compound, space group, system, method, remark, result
cubic scandium trialuminide (Al₃Sc), "Pm3̄m, #221", "L12 phase, under P = 8 GPa, tensile loading along [100], remaining stress components relaxed, stress and strain referred to the hydrostatically compressed state", PBEsol, -, true stress in tension at 1% strain 2.19 GPa; true stress in tension at 2.5% strain 5.34 GPa; true stress in tension at 5% strain 10.1 GPa; true stress in tension at 7.5% strain 14.0 GPa; true stress in tension at 10% strain 17.2 GPa; true stress in tension at 12.5% strain 19.0 GPa
cubic tungsten (W), "Im3̄m, #229", "V randomly substituted for W, 25.0 for every 100 atomic sites of the perfect crystal", PBEsol, -, d_min(V–V) 2.61 Å; shortest V–W distance 2.61 Å; d_min(W–W) 2.63 Å
dissociation of adsorbed CCHCHCHCC into adsorbed CCCHCHCC and H on Si/Ti-terminated C54 TiSi₂(131) (a < b < c setting), -, -, optB88-vdW//rev-vdW-DF2, the same calculation in rev-vdW-DF2 missed its lab check; the surface itself rearranges; a much lower path may exist, transition-state energy relative to the adsorbed reactant 1.52 eV
the reaction Al(N(CH3)2)2* → Al(N(CH3)2)* + N(CH3)2* on Al/Cu-terminated η2-CuAl(001) (axes b < c < a), -, -, harmonic transition-state theory on RPBE//rev-vdW-DF2, "the barrier may be too low, as DFT didn't follow the whole path", "log10 of the forward rate constant in s⁻¹ at 200 °C 2.1; log10 of the forward rate constant in s⁻¹ at 300 °C 4.1; log10 of the forward rate constant in s⁻¹ at 400 °C 5.5; log10 of the reverse rate constant in s⁻¹ at 300 °C, per site at unit coverages 6.7"